DFT results

Within GGA-PBEsol, a single Rh adatom on α-cristobalite SiO2(101) with 4.9 Cl per nm² (no reaction with the surface) (remark: the same calculation in r2SCAN+rVV10 missed its lab check; rests on an intact structure that is metastable against reacting with the surface) is found to have an energy required to remove the adatom from the surface to vacuum as a free atom of 2.26 eV.
The reaction C3H9OSi* + H* → C3H10OSi at a full inhibitor layer of methoxytrimethylsilane (bound by SiMe3(OMe) + H* → SiC3H9* + CH4O; 2.5 per nm²) on non-crystalline HfO2 with 6.7 surface OH groups per square nanometer (surface cell area 1.19 nm²) was studied in r2SCAN+rVV10 (remark: one patch of a glass that a learned potential made), where its H–O separation at the saddle point for the bond that forms equals 1.11 Å, its d_TS(O–H) of the bond cleaved in the reaction equals 1.35 Å, its d_TS(O–Hf) of the bond cleaved in the reaction equals 2.19 Å, its lower limit on the imaginary-mode wavenumber at the TS equals 368 cm⁻¹ and its zero-point energy (ZPE) correction to the activation barrier equals -0.09 eV.
Within HSE06-D3(BJ)//r2SCAN+rVV10 with a CCSD(T) cluster correction, the etch step (*Ge)2(*GeH)GeH + HF(g) → (*Ge)2(*GeH)GeF + H2(g) (HF replacing H) on (2×1)-reconstructed Ge(100) surface with each dimer atom capped by a single H (cell area 1.28 nm²) (remark: not checked against measurements) is found to have an adsorption energy of the pre-reaction complex (negative if exothermic) of -0.16 eV, a reaction energy from separated reactants to separated products of -0.22 eV, an energy change on forming the adsorbed products from the separated reactants of -0.28 eV and an E_des of the gaseous product of 0.07 eV.
Within HSE06 on r2SCAN geometries, a Ga atom (bonded to 5 O; 3.56 Å from the defect) at interstitial H (charge -1; as H on metal; nearest metals In at 1.8 Å, In at 2.5 Å, In at 2.9 Å, Zn at 3.3 Å and Zn at 3.5 Å) in amorphous In-Ga-Zn oxide (In:Ga:Zn = 4:1:1) (remark: such values missed their lab check; a learned potential made the glass; usually not the lowest form at this charge; includes a lasting rearrangement of the glass) is found to have a ⁷¹Ga quadrupolar coupling constant C_Q of 15.1 MHz.
Within r²SCAN, the 11 O atoms (those within 4 Å of the defect) at an O vacancy (charge 0; the missing O was bonded to 1 In, 1 Ga and 2 Zn; nearest metals Zn at 1.7 Å, Zn at 1.7 Å, Ga at 1.7 Å, In at 2.4 Å and In at 3.4 Å) in a-InGaZnO4 model prepared by cooling at 270 K/ps (remark: not checked against measurements; a learned potential made the glass; includes a lasting rearrangement of the glass) is found to have an initial-state ⟨E_B(defect) − E_B(no defect)⟩ for the O 1s level of the same atoms of -0.25 eV.
Within rev-vdW-DF2, the dissociation of adsorbed N2H4 into adsorbed NH2NH and H on Mo(110) with 1.7 preadsorbed ethylbenzene molecules per nm² (1.75 nm² cell, PhEt: ethylbenzene) (remark: not checked against measurements; the search may have missed a lower arrangement of the layer) is found to have a reaction energy for separately adsorbed reactants and products of -1.45 eV.
Ru on the Si site at the (011) twin boundary in C54 TiSi2 (one impurity atom per 1.13 nm², a being the shortest cell edge and c the longest) was studied in r²SCAN (remark: not checked against measurements; the fracture surfaces are metastable), where its Rice-Wang change in cleavage work per impurity atom (negative when embrittling), impurity at its minimum-energy site on either cleaved surface equals -0.75 eV, its change in the Griffith work of interfacial separation due to the solute (most stable site on either fracture surface) equals -0.11 J/m2 and its energy to transfer the solute from a substitutional site in bulk TiSi2 to its most stable site on either fracture surface equals -1.37 eV.
An In atom (neighbours O at 2.12, 2.13, 2.15, 2.19 and 2.37 Å; nearest metal In at 3.38 Å; 2.23 Å from the defect) at an O vacancy (charge +1; the missing O was bonded to 3 In; nearest metals In at 1.7 Å, In at 2.2 Å, In at 2.3 Å, In at 3.2 Å and In at 3.6 Å) in amorphous phase of In-Ga-Zn-O with 10:1:1 cation stoichiometry was studied in r²SCAN (remark: a learned potential made the glass; this form is never the stable one in HSE06), where its atomic s spin population ρ_s in the PAW sphere equals 0.007 electrons, its α minus β p-electron population in the atom's PAW sphere equals 0.010 electrons and its atomic d spin population ρ_d within the PAW radius equals 0.008 electrons.